Computed values

reaction Rh(C2H4)2Cp(g) + 49/2 O3(g) → Rh(s) + 9 CO2(g) + 49/2 O2(g) + 13/2 H2O(g) by CCSD(T) with measured sublimation enthalpies → 298 K reaction enthalpy -91.97 eV
the gas-phase dissociative electron attachment e⁻ + SnH2Cl2 → SnH2Cl + Cl⁻ by B2GP-PLYP-D3(BJ)//ωB97X-D3(BJ) (remark: not checked against measurements) → reaction threshold energy from thermochemistry at 0 K 0.35 eV
hexagonal close-packed Ru, point defect V_Ru by DFT (PBEsol) (remark: this method missed its lab check) → trace of the relaxation volume tensor -4.2 Å^3, slope of the defect formation energy versus biaxial strain in the (001) plane (tensile positive) 129 meV/%, ∂E_form/∂ε for [100] uniaxial loading with free lateral relaxation, tensile strain positive 47 meV/%
fluorinated α-Al₂O₃ (0001) surface with an F coverage of 15.3 nm⁻², reaction Al(dmae)* + F* + Hdmae(g) → Al(dmae)2* + HF(g) (dmae = 2-dimethylaminoethoxide) at a top Al atom (originally bonded to 3 O and 3 F), 1.37 nm² cell by HSE06-D3(BJ)//r²SCAN+rVV10 (remark: not checked against measurements; a state may be metastable) → reaction energy for uptake of the ligand 0.41 eV
perovskite SrTiO₃ supercell of 4 formula units with 1 Ti replaced by Zn and another 2 by Nb, lowest arrangement found, stress-free, space group P1, pseudocubic axes a ≤ b ≤ c, single domain at 0 K and fixed strain by DFT (PBEsol) (remark: the same calculation in r2SCAN+rVV10 missed its lab check; the cell is polar, so this may be a frozen ferroelectric's response; omits the quantum motion that keeps real SrTiO3 non-polar) → mean static dielectric constant ε0 87.9, static κ along the a axis 145, total (electronic + ionic) dielectric constant along b 69.1, c-axis static κ 49.8
MoOBr₄* → MoBr₄* + O* on the Mo/N-terminated β-Mo₂N(001) surface by RPBE//rev-vdW-DF2 (remark: the path may rise further; a much lower path may exist; only an estimate, as no saddle converged; further bonds break past the saddle) → activation barrier relative to the adsorbed reactant 1.82 eV, transition-state energy referenced to the vapour-phase reactant -2.57 eV
amorphous Ga2O3, Ga atom (bonded to 5 O; 3.96 Å from the defect) at an O vacancy (charge 0; the missing O was bonded to 3 Ga; nearest metals Ga at 1.4 Å, Ga at 1.5 Å, Ga at 2.3 Å, Ga at 3.2 Å and Ga at 3.6 Å) by r2SCAN meta-GGA (remark: such values missed their lab check; a learned potential made the glass) → ⁷¹Ga quadrupole coupling constant (C_Q) 25.8 MHz, quadrupole asymmetry parameter η 0.08
dissociation of adsorbed cyclo[C(CH₂CH₃)(SiH₃)CHCHCHCH] into adsorbed EtCp and SiH₃ on the Ru/Si-terminated (110) surface of CsCl-type RuSi by rev-vdW-DF2 (remark: not checked against measurements) → reaction energy at infinite separation of the adsorbed species -0.01 eV
initially clean amorphous InGaZnO₄ with 0.9 O atoms per nm² each replaced by 2 Br, reaction O(surface) + 2 HBr(g) → 2 Br(surface) + H2O(g), 1.16 nm² cell by RPBE//r²SCAN+rVV10 (remark: not checked against measurements; one patch of a glass that a learned potential made) → avg. reaction energy, zero to current coverage -2.58 eV
clean, distorted cubic TaN(100) surface, O atom (bonded to Ta of the surface) of reacted O3 (split into 3 × O (on Ta)), coverage 0.65 per nm² by PBEsol ΔSCF on r²SCAN+rVV10 geometries (remark: not checked against measurements; the thin slab distorts; the surface is metastable, as it has a lower form; the slab is probably too thin, so it may be 0.4 eV off; other products may be lower) → O 1s BE shift vs. O bound to O in O₃(g), with the adsorbate-free surface's work function added -8.28 eV
an extra La atom in organosilicate glass (SiCOH) with one methyl group to three Si, charge +1, Fermi level at mid-gap, mean over cells' lowest sites by r²SCAN+rVV10 on r²SCAN geometries (remark: not checked against measurements; the glass is a bond-switching model) → incorporation energy with respect to bulk La -1.45 eV, solution energy (atomic La reference) -5.66 eV
SiH3 adsorbed on TiN(111), with a full layer of NH in the places of the next N, coverage 1.08 per nm², intact by r²SCAN+rVV10 (remark: not checked against measurements; an idealized termination) → energy of adsorption, negative when adsorption is favorable -1.81 eV